Computed values

formula; case; functional; remark; solute binding energy relative to a substitutional site in bulk Cu, negative if bound [eV]
S at the Σ13 (320)[001] STGB in fcc Cu; substitutional at the most compressed Cu site, one solute per 0.69 nm²; r²SCAN; this method missed its lab check; -0.88